PBEsol gives the TiC(100)-supported Re_4 cluster (bare support) (not reacted with the substrate) (remark: the same calculation in r2SCAN+rVV10 missed its lab check) a ΔE(upright or heaped − flat-lying) of 3.07 eV.
rev-vdW-DF2 gives 4-atom Mg cluster on α-cristobalite SiO2(101) with 4.9 F per 100 Å² (not reacted with the substrate) (remark: the same calculation in r2SCAN+rVV10 missed its lab check; the flat form may be barely stable, or a saddle; the flat form isn't level) a ΔE(upright or heaped − flat-lying) of -0.50 eV.
HSE06+D3(BJ)//r2SCAN+rVV10 gives Sb_6 cluster supported on a MoTe2 monolayer (not reacted with the substrate) (remark: the same calculation in r2SCAN+rVV10 missed its lab check; the flat form isn't level) a ΔE(upright or heaped − flat-lying) of -1.72 eV.
PBEsol gives a 4-atom Re cluster on bare GaAs(110) (unreacted with the surface) (remark: the same calculation in r2SCAN+rVV10 missed its lab check; may include a change of the surface itself; an atom lies within the surface; rests on an intact structure that is metastable against reacting with the surface; the flat form isn't level) a ΔE(upright or heaped − flat-lying) of 0.61 eV.
RPBE predicts that a 5-atom Ni cluster on bare RuO2(110) (unreacted with the surface) (remark: the same calculation in r2SCAN+rVV10 missed its lab check; the slab's magnetism may be an artefact) has a ΔE(upright or heaped − flat-lying) of -1.10 eV.
r2SCAN+rVV10 predicts that a supported Sb_6 cluster on NH2- and NH-covered β-Si3N4(10-10) (4.5 and 4.5 per nm², respectively) (not reacted with the substrate) (remark: this method missed its lab check; the flat form isn't level) has a ΔE(upright or heaped − flat-lying) of -1.18 eV.
HSE06+D3(BJ)//r2SCAN+rVV10 gives Re_4 cluster on the clean m-HfO2(-111) surface (not reacted with the substrate) (remark: the same calculation in r2SCAN+rVV10 missed its lab check; rests on an intact structure that is metastable against reacting with the surface) a ΔE(upright or heaped − flat-lying) of 0.82 eV.
r2SCAN+rVV10 gives cluster of 5 Mn atoms on Ti(0001) (not reacted with the substrate) (remark: this method missed its lab check; a larger cell may hold a lower, longer shape; the slab's magnetism may be an artefact; its magnetic state differs between methods) a ΔE(upright or heaped − flat-lying) of 1.02 eV.